Computed values

Q: What does PBEsol give for intermetallic Cu2Bi in P63/mmc, #194 (cell parameters taken from Cu2In)?
A: The density of electronic states g(E) within roughly 0.2 eV on either side of the Fermi level is 0.337 states/eV per atom.

Q: What does r2SCAN give for intermetallic PtCo2 in Fd-3m, #227 (FM configuration)?
A: The density of electronic states g(E) within roughly 0.2 eV on either side of the Fermi level is 0.966 states/eV per atom, the spin polarization ratio near the Fermi energy is -71.18 % and the largest on-site spin moment is 2.037 μ_B.

Task: estimate the r2SCAN result for intermetallic Ni6CuAu in P2/m, #10 (remark: doubtful: the average over energy may be far from the value at the Fermi level itself, and can even change the other way).
Answer: density of electronic states g(E) within roughly 0.2 eV on either side of the Fermi level 0.895 states/eV per atom

Task: estimate the PBEsol result for intermetallic ZrOsCoGa in F-43m, #216 (cell parameters taken from ZrFeCoGa).
Answer: density of electronic states g(E) within roughly 0.2 eV on either side of the Fermi level 0.224 states/eV per atom, Fermi velocity averaged over the Fermi surface 2.752 10⁵ m/s, Hill shear modulus 111.1 GPa, Young's modulus (Voigt–Reuss–Hill average) 298.6 GPa, C11 436.8 GPa and C12 257.5 GPa

Task: estimate the vdW-DF-cx result for calcium lanthanum selenide (Ca3LaSe4) in Cmmm, #65 (-2.25% [010] uniaxial strain, lateral dimensions fixed).
Answer: density of electronic states g(E) within roughly 0.2 eV on either side of the Fermi level 0.274 states/eV per atom

Experiment gives unstrained MnAl (τ, P4/mmm) an ordered moment of 1.94 μB (for Mn).
Task: estimate the PBEsol result for MnAl in Pm-3m (-0.5% biaxial strain in the (110) plane).
Answer: density of electronic states g(E) within roughly 0.2 eV on either side of the Fermi level 1.034 states/eV per atom, Fermi velocity averaged over the Fermi surface 2.650 10⁵ m/s, spin polarization ratio near the Fermi energy -82.48 %, largest on-site spin moment 1.813 μ_B, strain energy Es 0.606 meV per atom and half-trace of the in-plane stress tensor (compression negative) -1.554 GPa

Task: estimate the mTASK result for intermetallic WFeIr2 in P4/mmm, #123.
Answer: density of electronic states g(E) within roughly 0.2 eV on either side of the Fermi level 0.455 states/eV per atom and Fermi velocity averaged over the Fermi surface 4.920 10⁵ m/s

Q: What does r2SCAN+SOC give for intermetallic PuRh3 in Pm-3m, #221 (ε_biax = +1.2% in the (111) plane)?
A: The density of electronic states g(E) within roughly 0.2 eV on either side of the Fermi level is 2.696 states/eV per atom, the Fermi velocity averaged over the Fermi surface is 1.207 10⁵ m/s, the strain energy Es is 4.435 meV per atom and the half-trace of the in-plane stress tensor (compression negative) is 3.614 GPa.

Task: estimate the r2SCAN+rVV10 result for GaSc4C2Sb in P-6m2, #187.
Answer: density of electronic states g(E) within roughly 0.2 eV on either side of the Fermi level 0.244 states/eV per atom

Q: What does r2SCAN give for nickel germanide (Ni7Ge) in P-6m2, #187 (ε_biax = +2.4% in the (0001) plane)?
A: The density of electronic states g(E) within roughly 0.2 eV on either side of the Fermi level is 1.286 states/eV per atom, the spin polarization ratio near the Fermi energy is -69.41 % and the largest on-site spin moment is 0.810 μ_B.

Task: estimate the vdW-DF-C09 result for LuNi3Si2 in P6/mmm.
Answer: density of electronic states g(E) within roughly 0.2 eV on either side of the Fermi level 0.673 states/eV per atom

Task: estimate the PBEsol result for L12 Ru3Nb ([110] axis strained uniaxially by -2.4%).
Answer: density of electronic states g(E) within roughly 0.2 eV on either side of the Fermi level 1.103 states/eV per atom, Fermi velocity averaged over the Fermi surface 4.786 10⁵ m/s and uniaxial stress σ (positive in tension) -9.537 GPa

Task: estimate the LDA result for Pt3In in I4/mmm (+2.4% uniaxial strain along [110], other dimensions held).
Answer: density of electronic states g(E) within roughly 0.2 eV on either side of the Fermi level 0.873 states/eV per atom, Fermi velocity averaged over the Fermi surface 3.324 10⁵ m/s, strain energy Es 8.384 meV per atom and uniaxial stress σ (positive in tension) 6.640 GPa

Q: What does HSE06 give for CmSe2 in Fm-3m?
A: The density of electronic states g(E) within roughly 0.2 eV on either side of the Fermi level is 0.399 states/eV per atom, the spin polarization ratio near the Fermi energy is 51.77 % and the largest on-site spin moment is 6.707 μ_B.

Task: estimate the HSE06 result for Y4Ir3Au in P4/mmm (at 1.5 GPa) (remark: doubtful).
Answer: density of electronic states g(E) within roughly 0.2 eV on either side of the Fermi level 0.343 states/eV per atom

Task: estimate the WC result for intermetallic Mg3Y4Sn in R-3m, #166.
Answer: density of electronic states g(E) within roughly 0.2 eV on either side of the Fermi level 0.788 states/eV per atom